| formula | symmetry | method | result |
|---|---|---|---|
| rhombohedral RhKSe2 | R-3m | r2SCAN+rVV10 | volume 22.5 Å³/atom |
| monoclinic Cd3Li2GeTe3Se2S(010) surface | Cm | r2SCAN+rVV10 | ionization energy 5.77 eV |